DFT results

## amorphous InGaZnO4 of low density (4.75 g/cm³), O atom (bonded to 1 In, 1 Ga and 1 Zn; 2.32 Å from the defect) at interstitial H (charge -1; as a hydroxyl; nearest metals In at 2.5 Å, Zn at 2.5 Å, In at 2.8 Å, Ga at 2.9 Å and In at 3.0 Å)
LAK on r2SCAN geometries results
remark: such values missed their lab check; a learned potential made the glass; metals trap two of the electrons, and in HSE06 such forms are almost never as stable as charge +1
nuclear quadrupole coupling constant C_Q of ¹⁷O: 4.80 MHz